Simulation summary

AuBaSb in P-6m2, No. 187 by r2SCAN+rVV10 => Au quadrupolar coupling magnitude 590 MHz, highest nuclear quadrupole resonance frequency of gold 295 MHz